Q: What does ensemble Monte Carlo (on r2SCAN's valleys corrected by HSE06) give for tetragonal Cd4Li2MgSiTe8 (space group I-4m2, #119) (bands: hse06, direction: fastest, kelvin: 300, field: 100, length: 50)?
A: The electron mobility parallel to the electric field (Monte Carlo) is 330 cm2/V·s.

Task: estimate the ensemble Monte Carlo (on r2SCAN's valleys corrected by HSE06) result for ZnBeS2 (space group I-42d) (bands: hse06, direction: fastest, kelvin: 300, field: 100, length: 50).
Answer: electron mobility parallel to the electric field (Monte Carlo) 220 cm2/V·s

Q: What does ensemble Monte Carlo (on r2SCAN's valleys corrected by HSE06) give for tetragonal Al4In5P9 (space group I-4m2, #119) (bands: hse06, direction: fastest, kelvin: 300, field: 100, length: 50)?
A: The electron mobility parallel to the electric field (Monte Carlo) is 270 cm2/V·s.

Q: What does ensemble Monte Carlo (on r2SCAN's valleys corrected by HSE06) give for hexagonal AlAsBeTe (space group P63mc, #186) (bands: hse06, direction: fastest, kelvin: 300, field: 100, length: 50)?
A: The electron mobility parallel to the electric field (Monte Carlo) is 350 cm2/V·s.

Task: estimate the ensemble Monte Carlo (on r2SCAN's valleys corrected by HSE06) result for Li2MgSe2 (space group P42/nmc) (bands: hse06, direction: fastest, kelvin: 300, field: 100, length: 50).
Answer: electron mobility parallel to the electric field (Monte Carlo) 180 cm2/V·s

Task: estimate the ensemble Monte Carlo (on r2SCAN's valleys corrected by HSE06) result for orthorhombic AlVO4 (aluminium orthovanadate) (space group Cmcm, #63) (bands: hse06, direction: fastest, kelvin: 300, field: 100, length: 50) (remark: with couplings borrowed from higher states).
Answer: electron mobility parallel to the electric field (Monte Carlo) 5 cm2/V·s

Task: estimate the ensemble Monte Carlo (on r2SCAN's valleys corrected by HSE06, with an input set by hand) result for tetragonal Be4Se3Te (space group I-42m, #121) (bands: hse06, direction: fastest, kelvin: 300, field: 100, length: 50, deformation: 1.22) (remark: with an input chosen by hand).
Answer: electron mobility parallel to the electric field (Monte Carlo) 610 cm2/V·s

Task: estimate the ensemble Monte Carlo (on r2SCAN's valleys corrected by HSE06) result for monoclinic InPRb (space group C2/m, #12) (remark: with couplings borrowed from higher states, with the atoms held under strain).
Answer: electron mobility parallel to the electric field (Monte Carlo) 230 cm2/V·s and average electron transit velocity for the first 50 nm traveled in a 100 kV/cm field 1.43 10⁷ cm/s

Q: What does ensemble Monte Carlo (on r2SCAN's valleys corrected by HSE06) give for LiInGaAsTe2 (space group Imm2) (bands: hse06, direction: fastest, kelvin: 300, field: 100, length: 50)?
A: The electron mobility parallel to the electric field (Monte Carlo) is 1300 cm2/V·s.

Q: What does ensemble Monte Carlo (on r2SCAN's valleys corrected by HSE06) give for rhombohedral CdMgO2 (space group R-3m, #166)?
A: The electron mobility parallel to the electric field (Monte Carlo) is 360 cm2/V·s, the average electron energy at 300 kV/cm is 0.395 eV, the average electron transit velocity for the first 50 nm traveled in a 300 kV/cm field is 2.33 10⁷ cm/s and the drift velocity of electrons in an electric field of 300 kV/cm is 2.55 10⁷ cm/s.

Task: estimate the ensemble Monte Carlo (on r2SCAN's valleys corrected by HSE06, with an input set by hand) result for orthorhombic BeS3Si (space group C2221, #20) (bands: hse06, direction: fastest, kelvin: 300, field: 20, length: 50, height: 0.4) (remark: with an input chosen by hand).
Answer: electron mobility parallel to the electric field (Monte Carlo) 410 cm2/V·s

Q: What does ensemble Monte Carlo (on r2SCAN's valleys corrected by HSE06) give for hexagonal BC5Na (space group P-6m2, #187) (bands: hse06, direction: fastest, kelvin: 300, field: 100, length: 50)?
A: The electron mobility parallel to the electric field (Monte Carlo) is 2700 cm2/V·s.

Task: estimate the ensemble Monte Carlo (on r2SCAN's valleys corrected by HSE06) result for tetragonal As3Ga4LiTe2 (space group I-4m2, #119) (bands: hse06, direction: fastest, kelvin: 300, field: 100, length: 50).
Answer: electron mobility parallel to the electric field (Monte Carlo) 2500 cm2/V·s

Q: What does ensemble Monte Carlo (on r2SCAN's valleys corrected by HSE06) give for orthorhombic Al3In4P7 (space group Imm2, #44) (bands: hse06, direction: fastest, kelvin: 300, field: 100, length: 50)?
A: The electron mobility parallel to the electric field (Monte Carlo) is 360 cm2/V·s.

Task: estimate the ensemble Monte Carlo (on r2SCAN's valleys corrected by HSE06) result for BiScO4 (space group Cmmm) (bands: hse06, direction: fastest, kelvin: 300, field: 300, length: 50).
Answer: electron mobility parallel to the electric field (Monte Carlo) 400 cm2/V·s

Q: What does ensemble Monte Carlo (on r2SCAN's valleys corrected by HSE06, with an input set by hand) give for monoclinic InKP (space group C2/m, #12) (bands: hse06, direction: fastest, kelvin: 300, field: 100, length: 50, screening: 0.078) (remark: with an input chosen by hand, with couplings borrowed from higher states)?
A: The electron mobility parallel to the electric field (Monte Carlo) is 160 cm2/V·s.

Q: What does ensemble Monte Carlo (on r2SCAN's valleys corrected by HSE06, with an input set by hand) give for defect chalcopyrite Al2HgS4 (bands: hse06, direction: fastest, kelvin: 300, field: 100, length: 50, screening: 0.0225) (remark: with an input chosen by hand)?
A: The electron mobility parallel to the electric field (Monte Carlo) is 620 cm2/V·s.

Q: What does ensemble Monte Carlo (on r2SCAN's valleys corrected by HSE06) give for LuBiO4 (space group Cmmm) (bands: hse06, direction: fastest, kelvin: 300, field: 300, length: 50)?
A: The electron mobility parallel to the electric field (Monte Carlo) is 420 cm2/V·s.

Task: estimate the ensemble Monte Carlo (on r2SCAN's valleys corrected by HSE06) result for berndtite (stannic sulfide) (space group P-3m1, #164) (bands: hse06, direction: fastest, kelvin: 300, field: 100, length: 50).
Answer: electron mobility parallel to the electric field (Monte Carlo) 96 cm2/V·s

Task: estimate the ensemble Monte Carlo (on r2SCAN's valleys corrected by HSE06) result for NaBeP (space group P63/mmc).
Answer: electron mobility parallel to the electric field (Monte Carlo) 61 cm2/V·s, average electron energy at 100 kV/cm 0.051 eV, average electron transit velocity for the first 50 nm traveled in a 100 kV/cm field 0.45 10⁷ cm/s and drift velocity of electrons in an electric field of 100 kV/cm 0.47 10⁷ cm/s

Q: What does ensemble Monte Carlo (on r2SCAN's valleys corrected by HSE06) give for tetragonal AlBeInS4 (space group I-4, #82) (bands: hse06, direction: fastest, kelvin: 300, field: 100, length: 50)?
A: The electron mobility parallel to the electric field (Monte Carlo) is 250 cm2/V·s.

Q: What does ensemble Monte Carlo (on r2SCAN's valleys corrected by HSE06) give for orthorhombic In2S2Se2Sr (space group F222, #22) (bands: hse06, direction: fastest, kelvin: 300, field: 100, length: 50)?
A: The electron mobility parallel to the electric field (Monte Carlo) is 200 cm2/V·s.

Q: What does ensemble Monte Carlo (on r2SCAN's valleys corrected by HSE06) give for monoclinic BeSe3Si (space group Cc, #9) (bands: hse06, direction: fastest, kelvin: 300, field: 100, length: 50) (remark: with couplings borrowed from higher states)?
A: The electron mobility parallel to the electric field (Monte Carlo) is 59 cm2/V·s.

Q: What does ensemble Monte Carlo (on r2SCAN's valleys corrected by HSE06) give for tetragonal P4Sn2TeZn3 (space group I-4m2, #119) (bands: hse06, direction: fastest, kelvin: 300, field: 100, length: 50)?
A: The electron mobility parallel to the electric field (Monte Carlo) is 1800 cm2/V·s.

Q: What does ensemble Monte Carlo (on r2SCAN's valleys corrected by HSE06) give for monoclinic AlIn3K4P4 (space group Pm, #6) (bands: hse06, direction: fastest, kelvin: 300, field: 100, length: 50) (remark: with couplings borrowed from higher states, with the atoms held under strain)?
A: The electron mobility parallel to the electric field (Monte Carlo) is 160 cm2/V·s.

Q: What does ensemble Monte Carlo (on r2SCAN's valleys corrected by HSE06) give for HfSnO4 (space group P2/c) (bands: hse06, direction: fastest, kelvin: 300, field: 50, length: 50)?
A: The electron mobility parallel to the electric field (Monte Carlo) is 140 cm2/V·s.